Calculated properties

- adsorbate-free IrO2(110), etch step SF6(g) → 3 F (each on 1 Ir) + SF3 (on 1 O) (SF6 breaking its S-F bond), simulation cell with a 1.20 nm² cross-section parallel to the surface: r2SCAN+rVV10 (remark: a structure isn't fully relaxed) Bader charge of the reacting S atom at the transition state 3.64 e, Bader charge of the reacting F atom at the transition state -0.58 e